First-principles data

1. amorphous indium gallium zinc oxide with an atomic ratio of In:Ga:Zn = 2:1:1, O atom (bonded to 3 In and 1 Ga; 3.51 Å from the defect) at interstitial H (charge -1; as a hydroxyl; nearest metals Ga at 2.5 Å, Ga at 2.6 Å, In at 2.8 Å, Ga at 3.1 Å and Ga at 3.1 Å): LAK on r2SCAN geometries (remark: such values missed their lab check; a learned potential made the glass; it may ionize in a larger cell; metals trap two of the electrons, and in HSE06 such forms are almost never as stable as charge +1; includes a lasting rearrangement of the glass) ¹⁷O quadrupolar coupling constant C_Q 2.99 MHz
2. reaction SiClBr3(g) + e⁻ → SiBr3⁺(g) + Cl⁻(g) + e⁻: CCSD(T)//ωB97X-D3(BJ) (remark: not checked against measurements) 0 K thermochemical limit for the reaction 8.55 eV
3. bare AlN(10-10), In atom (in CH3In; bonded to C, and to 2 N of the surface) of reacted InMe3 (split into CH3In (on N) and 2 × CH3 (on Al)), coverage 1.08 per nm²: HSE06 ΔSCF on r2SCAN+rVV10 geometries (remark: its lab check passed, but had no case like this; its calibration, in a metal, may not carry over; other products may be lower) binding energy E_b of the indium 3d5/2 level with respect to the vacuum level of the surface without adsorbates (calibrated to one measured line) 450.27 eV
4. TiO2 in the rutile structure with Zn on 1 of the Ti sites and 1 O site left vacant in 12 formula units, lowest arrangement found, stress-free, space group Pm, the ideal rutile cell's axes a ≤ b: r2SCAN+rVV10 (remark: not checked against measurements) unit-cell dimension a 4.599 angstrom, unit-cell edge length b 4.599 angstrom, unit cell parameter c 2.964 angstrom, V_f.u. 31.33 Å3, maximum lattice angle deviation from 90° 1.1 °
5. clean (110) surface of tungsten, F atom (bonded to 2 W of the surface) of the adsorbed product of the step WF6 → WF5* + F*, coverage 0.88 per nm²: r2SCAN ΔSCF on r2SCAN+rVV10 geometries (remark: its lab check passed, but had no case like this; the product may have lower forms) BE(F 1s) relative to the Fermi edge with single-line experimental calibration 684.33 eV
6. amorphous indium gallium zinc oxide with an atomic ratio of In:Ga:Zn = 3:1:1, In atom (bonded to 5 O; 3.87 Å from the defect) at an O vacancy (charge +2; the missing O was bonded to 2 In and 2 Zn; nearest metals In at 2.0 Å, Zn at 2.3 Å, Zn at 2.3 Å, In at 3.0 Å and Zn at 3.4 Å): DFT (r2SCAN) (remark: such values missed their lab check, which had only other elements; a learned potential made the glass; includes a lasting rearrangement of the glass) ¹¹⁵In C_Q -252 MHz, asymmetry parameter η of the electric field gradient tensor 0.88
7. lanthanum-doped Hf0.5Zr0.5O2 in the polar Pca2_1 phase, La on 6.25% of cation sites with compensating V_O on 1.56% of O sites, (111) film at -3% biaxial strain, one quasi-random Hf15Zr15La2O63 cell, single domain, axis 1 the long one and 3 along the polarization as counted from fluorite: DFT (r2SCAN) (remark: not checked against measurements) piezoelectric constant e33 -1.79 C m⁻², piezoelectric constant e31 -1.01 C m⁻², piezoelectric constant e32 -1.95 C m⁻², piezoelectric constant e15 0.00 C m⁻², piezoelectric constant e24 0.83 C m⁻²
8. rock-salt SnP: hybrid DFT (HSE06) (remark: not checked against measurements) A_FS (sum of spin-up and spin-down) 33.2 Å⁻², Fermi velocity averaged over the Fermi surface 15.7 ×10⁵ m/s, N(E_F) 0.283 states/(eV atom)
9. amorphous indium gallium zinc oxide with an atomic ratio of In:Ga:Zn = 3:2:1, O atom (bonded to 2 In and 1 Ga at 1.83 to 2.20 Å), defect-free, quenched sample 2: r2SCAN with semicore states (remark: such values missed their lab check; a learned potential made the glass) ¹⁷O quadrupolar coupling constant C_Q 4.98 MHz
10. dissociation step *CH2C → *CH2 + *C on the (211) facet of Rh: harmonic transition-state theory on rev-vdW-DF2 (remark: this method missed its lab check on barriers) lg(k_fwd/s⁻¹) at 200 °C 0.0, lg(k_fwd/s⁻¹) at 300 °C 2.3, lg(k_fwd/s⁻¹) at 400 °C 3.9, log10 of the reverse rate constant in s⁻¹ at 300 °C, per site at unit coverages 1.8
11. Si-doped β-Ga2O3 (C2/m, 2.5% of Ga sites substituted, 9.5×10²⁰ cm⁻³), periodic array of neutral dopants, site beside 4 O, at the undoped r2SCAN lattice, no spin-orbit coupling: DFT (r2SCAN) (remark: not checked against measurements) band velocity renormalization v/v_undoped at the Fermi surface (corrected for Brillouin-zone folding) 0.99, retained spectral weight (unfolded band, Fermi surface) 99 %, contribution of silicon orbitals to the band on the Fermi surface (FS) 0.5 %, band weight on replaced host atom (undoped, at FS) 1.2 %
12. MoO(OH)F2* → MoO2F2* + H* on Mo(110): RPBE//rev-vdW-DF2 activation energy from the adsorbed reactant 0.86 eV
13. CH2CH2CCCHCHC* → CHCH2CCCHCHC* + H* on Ir(211): optB88-vdW//rev-vdW-DF2 (remark: the same calculation in rev-vdW-DF2 missed its lab check) activation energy from the adsorbed reactant 0.46 eV
14. monoclinic ZrO2 (P21/c, no. 14), complex formed by the oxygen vacancy and the oxygen vacancy, charge +1, spin 1/2, on the O site with 4 Zr at a mean 2.21 Å and the O site with 3 Zr at a mean 2.09 Å, about C1 symmetry, nucleus: Zr with 5 O at 2.03 to 2.23 Å, 3.47 Å from the atom with the most spin: hybrid DFT (HSE06) (remark: not checked against measurements) C_Q(⁹¹Zr) -47.7 MHz, η_Q 0.78
15. S⁻ + CrS2⁺ (rearranged) ion-pair channel of gas-phase CrS3 under electron impact: PBE0-D3(BJ)//ωB97X-D3(BJ) (remark: not checked against measurements) 0 K thermochemical limit for the reaction 7.49 eV
16. SiBrI3_ads → SiBrI2_ads + I_ads on silicon-terminated TiSi2(111) with the C54 structure: r2SCAN+rVV10//rev-vdW-DF2 (remark: not checked against measurements) ΔE_rxn (species adsorbed separately) -1.20 eV
17. ZrPtGa intermetallic (P-62c, no. 190), r2SCAN structure: r2SCAN + SOC + Boltzmann transport with a constant relaxation time (remark: the same calculation in r2SCAN missed its lab check on Hall coefficients for a constant mean free path; so anisotropic that a polycrystal's value can lie far from the mean) ordinary low-field Hall coefficient R_H for B ∥ a at 295 K (negative for electrons) -15.6 ×10⁻¹⁰ m³/C, low-field ordinary Hall coefficient R_H at 295 K for B ∥ c 9.88 ×10⁻¹⁰ m³/C, ordinary ⟨R_H⟩ (295 K, B → 0, orientation average) -7.08 ×10⁻¹⁰ m³/C
18. Au 2-mer on monolayer hexagonal BN, lowest form found, unreacted with the surface: DFT (PBEsol) (remark: the same calculation in r2SCAN+rVV10 missed its lab check; a cluster changed between flat and heaped in this method) −E_form per atom of the adsorbed cluster, relative to isolated adatoms (positive = stable) 1.41 eV, energy required to detach a single atom from the cluster onto the bare surface as an isolated adatom 2.82 eV, energy per metal atom referenced to the bulk phase of the metal 1.92 eV, binding energy per atom relative to free atoms (positive = bound) 1.82 eV
19. gaseous WO2, name: tungsten dioxide: ωB97M-V without VV10//ωB97X-D3(BJ) (remark: spin-contaminated) dipole moment μ 3.70 D
20. gaseous NiCl2(thf), name: dichloro(tetrahydrofuran)nickel: ωB97M-V//ωB97X-D3(BJ) Ni 3d component of the MO hosting the attached electron after geometry relaxation of the anion 89 %, Cl 3p component of the MO hosting the attached electron after geometry relaxation of the anion 9 %, r_rms of the extra electron's orbital in the relaxed anion 1.1 angstrom
21. Si(100)-(2×1), with one OH and one H on each dimer, and every OH on the same side of the row, after replacing 3.4 OH per nm² by Cl, 1.18 nm² cell: r2SCAN+rVV10 (remark: from a provisional projection) ⟨ICOHP⟩ of intact Si–Si back bonds, before modification, surface Si sites taking up 1 added Cl -5.37 eV, ⟨ICOHP⟩ of intact Si–Si backbonds, after modification, surface Si with 1 added Cl -5.31 eV
22. diffusion of the Si vacancy along the Σ5 (310)[001] symmetric tilt grain boundary in fluorite CoSi2: DFT (r2SCAN) (remark: not checked against measurements) energy change on moving the defect from bulk CoSi2 to the boundary (negative if energetically favourable) -1.81 eV
23. vacant O site in amorphous In–Ga–Zn oxide (In:Ga:Zn = 1:3:2), mean over sites: DFT (r2SCAN) (remark: a learned potential made the glass; probably too shallow; leaves out levels buried in the valence band, so may be too shallow) filled KS defect level referenced to the conduction-band minimum, charge 0 -1.16 eV
24. a-SiO2 slab with 4.1 surface OH per nm², HfI4 adsorbed on a full inhibitor layer of acetic acid (bound by AcOH + OH* → C2H3O2* + H2O; 3.4 per nm²), 1.45 nm² cell: ωB97M-V//r2SCAN+rVV10 (remark: not checked against measurements; one patch of a glass that a learned potential made; the slab has a lower form) adsorption energy for molecular (undissociated) adsorption, negative if favorable -1.71 eV
25. 4H-SiC (P63mc), interstitial Ir, net spin 0 μB at charge +3 and 1 μB at charge +2: DD-r2SCAN (remark: one charge is never the lowest (negative U)) offset ΔQ of the potential energy curve minima for charge states +3 and +2 1.28 amu^½ Å, maximum ionic displacement between the +3 and +2 charge states 0.12 angstrom
26. SeO2⁻(g) → SeO⁻(g) + O(g): ωB97M-V//ωB97X-D3(BJ) (remark: not checked against measurements) energy change on dissociation at 0 K 4.47 eV
27. MgAg2Zn (Fm-3m), r2SCAN structure: DFT (PBEsol) ρ₀ × λ, isotropic constant electron mean free path 8.77 ×10⁻¹⁶ Ω m²
28. a-InGaZnO4, interstitial H (charge 0; as H on metal; nearest metals Zn at 1.7 Å, Ga at 2.4 Å, In at 2.7 Å, Zn at 2.8 Å and Ga at 2.9 Å): LAK on r2SCAN geometries (remark: not checked against measurements; a learned potential made the glass; the structure isn't a minimum in HSE06; this form is never the stable one in HSE06) standard deviation σ of the entire In, Ga and H hyperfine pattern in ESR 15.8 mT, root-mean-square width of the entire electron spin resonance spectrum arising from indium, gallium and hydrogen hyperfine interactions (neglecting the nucleus that broadens it most) 6.5 mT, PR_spin (fraction of cell, ≈170 atoms) 0.036
29. zinc-blende BP (F-43m, no. 216), chlorine substituting for phosphorus, charge +2, no free-carrier scattering, 1e20 defects/cm³: r2SCAN + T-matrix and Boltzmann transport (remark: this method missed its lab check on dopants that give free carriers) κ_L reduction at room temperature 64 %, additional thermal resistivity at room temperature 3.7 m K/kW
30. Mo(OH)* dissociation to Mo* + OH* over the Si-terminated tetragonal MoSi2(112) slab: harmonic transition-state theory on r2SCAN+rVV10//rev-vdW-DF2 (remark: the same calculation in rev-vdW-DF2 missed its lab check on barriers; the saddle is mainly another motion than the bond's breaking) lg(k_fwd/s⁻¹) at 200 °C -1.5, lg(k_fwd/s⁻¹) at 300 °C 0.9, lg(k_fwd/s⁻¹) at 400 °C 2.6, log10 of the reverse rate constant in s⁻¹ at 300 °C, per site at unit coverages 2.8
31. adsorbed SiFI on Co/Si-terminated CoSi(100): r2SCAN+rVV10//rev-vdW-DF2 (remark: the same calculation in rev-vdW-DF2 missed its lab check; the slab's lower magnetic state isn't used) ΔE_f [HF(g)/SiH4(g)/HI(g)/H2(g) reference] -3.57 eV
32. gas-phase ion-pair formation e⁻ + Ir(EtCp)(CO)2 → Ir(CO)2⁻ + EtCp⁺ + e⁻: ωB97M-V//ωB97X-D3(BJ) (remark: not checked against measurements; far from the other functionals; a ground state's spin is unsure) 0 K thermochemical limit for the reaction 10.35 eV